DFT results

When cubic caesium lead chloride is calculated with optB86b-vdW, the incompressibility is 25 GPa. Measurements on CsPbCl3 (Pm-3m) find a bulk modulus of 20.5 GPa (cubic perovskite, 323 K, adiabatic, from single-crystal constants, pulse ultrasonic elastic constants). When B1 calcia is calculated with HSE06+D3, the incompressibility is 125 GPa. In the lab, it shows a bulk modulus of 114 GPa.